Computed values

| Compound | Symmetry | Functional | Density of states within about 0.4 eV of the Fermi level [states/eV per atom] | Spin polarisation near the Fermi level [%] | Largest spin moment on one atom [μB] |
|---|---|---|---|---|---|
| ScCo₂ | #227 | PBE | 1.188 | -42.70 | 1.076 |